MoI adsorbed on O-precovered Mo(110) with 6.2 O atoms per nm², 1.12 nm² surface supercell; RPBE//rev-vdW-DF2 (remark: the same calculation in rev-vdW-DF2 missed its lab check on clean surfaces; an adsorbed state may be short-lived); change in adsorption energy relative to the clean surface (positive = weaker binding) 1.37 eV